Calculated properties

At the SevenNet-l3i5 (machine-learned potential) level, the Fe-Co-Pt compound FeCo2Pt (Cm) (+1.5% strain along [001], no Poisson relaxation) shows a strain-induced change in total energy of 2.804 meV atom⁻¹ and a stress along the uniaxial loading direction (positive for tension) of 4.720 GPa.